- DyRuAsO [P4/nmm, No. 129]: DFT-r2SCAN nearest neighbours (Dy–O) 2.26 Å, nearest neighbours (Ru–As) 2.41 Å
- SrVO(PO4) [C2/c]: r2SCAN+U nearest neighbours (P–O) 1.55 Å, nearest neighbours (V–O) 1.85 Å, nearest neighbours (Sr–O) 2.41 Å
- Mn₃FeP₂ [Pmc2₁, No. 26]: DFT-r2SCAN nearest neighbours (Fe–P) 2.25 Å, nearest neighbours (Mn–P) 2.27 Å
- MnFeSe₄ [P2/m, No. 10]: r2SCAN+rVV10 nearest neighbours (Fe–Se) 2.43 Å, nearest neighbours (Mn–Se) 2.48 Å
- RbPb₂PuCl₈ [P1̄, No. 2]: r2SCAN+U nearest neighbours (Pu–Cl) 2.72 Å, nearest neighbours (Pb–Cl) 2.75 Å, nearest neighbours (Rb–Cl) 3.18 Å
- Ta₃Nb₄ [I4/mmm, No. 139]: DFT-r2SCAN nearest neighbours (Nb–Nb) 2.85 Å, nearest neighbours (Ta–Nb) 2.86 Å
- Gd₂AlSiI₂ [P3m1, No. 156]: r2SCAN+rVV10 nearest neighbours (Al–Si) 2.42 Å, nearest neighbours (Gd–Si) 3.02 Å, nearest neighbours (Gd–Al) 3.04 Å, nearest neighbours (Gd–I) 3.14 Å
- Tl2LaNpSe4 [P2/m]: r2SCAN+rVV10 nearest neighbours (Np–Se) 2.95 Å, nearest neighbours (La–Se) 3.00 Å, nearest neighbours (Tl–Se) 3.30 Å
- La5ScAg4 [P4/mmm]: DFT-r2SCAN nearest neighbours (La–Ag) 3.25 Å, nearest neighbours (La–Sc) 3.46 Å
- K₂TlCrCl₈ [P2/m, No. 10]: r2SCAN+U+rVV10 nearest neighbours (Cr–Cl) 2.32 Å, nearest neighbours (Tl–Cl) 2.47 Å, nearest neighbours (K–Cl) 3.01 Å
- SrEuTiO4 [I4mm]: DFT-r2SCAN nearest neighbours (Ti–O) 1.94 Å, nearest neighbours (Sr–O) 2.42 Å, nearest neighbours (Eu–O) 2.43 Å
- MgCo₂Sn₂ [Pmmn, No. 59]: DFT-r2SCAN nearest neighbours (Co–Sn) 2.56 Å, nearest neighbours (Mg–Co) 2.64 Å
- Ca₂PbUS₆ [R3, No. 146]: r2SCAN+rVV10 nearest neighbours (U–S) 2.55 Å, nearest neighbours (Ca–S) 2.77 Å, nearest neighbours (Pb–S) 2.82 Å
- Cs2TaSeBr5 [I4mm]: r2SCAN+rVV10 nearest neighbours (Ta–Se) 2.33 Å, nearest neighbours (Ta–Br) 2.57 Å, nearest neighbours (Cs–Se) 3.74 Å
- Ag₃Cl₃F₂ [Cm, No. 8]: DFT-r2SCAN nearest neighbours (Ag–F) 2.09 Å, nearest neighbours (Ag–Cl) 2.40 Å
- Rh₂Pt₂Cu [C2/m, No. 12]: DFT-r2SCAN nearest neighbours (Rh–Cu) 2.65 Å, nearest neighbours (Pt–Pt) 2.68 Å